[DFT-r2SCAN] NaZrSe2 [R-3m]: density = 5.01 g/cm³, energy above competing phases = 14 meV/atom, cohesive energy = 4.49 eV/atom, states at Fermi level = 0.43 per eV per atom
[DFT-r2SCAN] GaGe2 [I4_1/amd, no. 141]: density = 5.15 g/cm³, energy above competing phases = 84 meV/atom, cohesive energy = 3.45 eV/atom, states at Fermi level = 0.30 per eV per atom
[r2SCAN+rVV10] orthorhombic W3Y2O12: density = 4.38 g/cm³, cohesive energy = 6.83 eV/atom [lab value: density = 4.4 g/cm³]
[DFT-r2SCAN] damiaoite (In2Pt): density = 10.74 g/cm³, energy above competing phases = -50 meV/atom, cohesive energy = 4.10 eV/atom, states at Fermi level = 0.37 per eV per atom [lab value: density = 10.94 g/cm³ (damiaoite, given as specific gravity)]
[DFT-r2SCAN] Ti2AlC MAX phase [P63/mmc]: density = 4.03 g/cm³, energy above competing phases = -13 meV/atom, cohesive energy = 5.94 eV/atom, states at Fermi level = 0.31 per eV per atom [lab value: density = 4.1 g/cm³ (211 MAX phase)]
[DFT-r2SCAN] VLa2LiO6 [P-1, no. 2]: density = 5.13 g/cm³, energy above competing phases = -26 meV/atom, cohesive energy = 6.36 eV/atom
[DFT-PBEsol] Ti2Nb6B [Cmcm]: density = 7.77 g/cm³, energy above competing phases = 49 meV/atom, states at Fermi level = 1.43 per eV per atom
[DFT-r2SCAN] In10Au7Cs3 [P-3m1, no. 164]: density = 8.09 g/cm³, energy above competing phases = 40 meV/atom, cohesive energy = 2.80 eV/atom, states at Fermi level = 0.31 per eV per atom
[r2SCAN+rVV10] cinnabar HgTe [P3_121, no. 152]: density = 8.84 g/cm³, energy above competing phases = 9 meV/atom, cohesive energy = 1.78 eV/atom [lab value: HgTe (F-43m): density = 8.17 g/cm³, cohesive energy = 1.6 eV per atom (298 K)]
[DFT-r2SCAN] Cd2Si3Se7S [Cm]: density = 3.92 g/cm³, energy above competing phases = 31 meV/atom, cohesive energy = 3.43 eV/atom
[r2SCAN+rVV10] CoO2H [Pnma, no. 62]: density = 4.96 g/cm³, energy above competing phases = 9 meV/atom, cohesive energy = 4.55 eV/atom [lab value: CoO2H (heterogenite, R-3m): density = 4.931 g/cm³ (calculated from X-ray cell)]
[DFT-r2SCAN] ZnTe [F-43m]: density = 5.61 g/cm³, energy above competing phases = -402 meV/atom, cohesive energy = 2.44 eV/atom [lab value: density = 5.51 g/cm³ (cubic, 298 K), cohesive energy = 109 kcal/mol (ZnS type, atomization enthalpy at 298 K, thermochemical cycle)]
[r2SCAN+rVV10] Ag6GeO8S [I4_1/amd, no. 141]: density = 6.69 g/cm³, cohesive energy = 3.94 eV/atom, states at Fermi level = 0.024 per eV per atom
[r2SCAN+rVV10] Sn2Ag3Si3P6 [I-43m, no. 217]: density = 4.96 g/cm³, energy above competing phases = -58 meV/atom, cohesive energy = 3.90 eV/atom
[DFT-r2SCAN] TiMo2C3 [P63/mmc]: density = 7.51 g/cm³, energy above competing phases = -15 meV/atom, cohesive energy = 6.95 eV/atom, states at Fermi level = 0.19 per eV per atom
[DFT-r2SCAN] Ga2Cu3Sc [P-3m1, no. 164]: density = 7.13 g/cm³, energy above competing phases = 49 meV/atom, cohesive energy = 3.87 eV/atom, states at Fermi level = 0.43 per eV per atom
[DFT-r2SCAN] Ti5Al4MgN10 [P3m1, no. 156]: density = 4.20 g/cm³, energy above competing phases = 63 meV/atom, cohesive energy = 6.06 eV/atom, states at Fermi level = 0.22 per eV per atom
[r2SCAN+rVV10] Rb12Th6Se19 [P-1]: density = 5.18 g/cm³, energy above competing phases = 34 meV/atom, cohesive energy = 4.43 eV/atom
[DFT-r2SCAN] CuAu-ordered Ga2AsP [P-4m2]: density = 4.75 g/cm³, energy above competing phases = 8 meV/atom, cohesive energy = 3.47 eV/atom
[r2SCAN+rVV10] Sn3Ca2O8 [R-3m, no. 166]: density = 5.23 g/cm³, energy above competing phases = 43 meV/atom, cohesive energy = 5.28 eV/atom
[DFT-r2SCAN] Chevrel-phase Mo3MgSe4 [P-1, no. 2]: density = 6.24 g/cm³, energy above competing phases = -2 meV/atom, cohesive energy = 4.38 eV/atom
[DFT-r2SCAN] IrPt2TeSe5 [Pnma, no. 62]: density = 8.64 g/cm³, energy above competing phases = 20 meV/atom, cohesive energy = 4.13 eV/atom
[DFT-r2SCAN] SnC2 [Pa-3, no. 205]: density = 6.00 g/cm³, cohesive energy = 5.10 eV/atom, states at Fermi level = 0.243 per eV per atom
[r2SCAN+rVV10] SnSr3I2 [Immm, no. 71]: density = 4.42 g/cm³, energy above competing phases = 14 meV/atom, cohesive energy = 3.38 eV/atom